DFT results

AgAl5Te2Se6 (C2) by HSE06 → theoretical E_g 2.09 eV
KMo2O4 (P-1) by r2SCAN → crystal density 5.18 g/cm³, cohesive energy of the solid 5.43 eV/atom
PtLu6Ge2Si8 (#25) by r2SCAN → cell volume per atom 18.6 Å³/atom
ZnCu2SiSe4 (#82), H_i by r²SCAN, against HSE06's band edges → donor ionization energy 1.04 eV, acceptor level position above E_v 0.89 eV, deepest defect energy level (above the VBM or below the CBM, whichever is closer) 0.89 eV, H⁺ interstitial formation energy at the valence band edge 1.08 eV
ZrIn4Lu15N20 (#160) by r2SCAN → modulus of rigidity (G) 130 GPa, modulus of elasticity 318 GPa
Al3InCaSi5O16 (#2) by r²SCAN+rVV10 → cell volume per atom 13.7 Å³/atom
CuBiOS (#129) by r2SCAN → bulk modulus 95 GPa
Mg3Ge3V2O12 (I212121) by r²SCAN+U → cell volume per atom 10.5 Å³/atom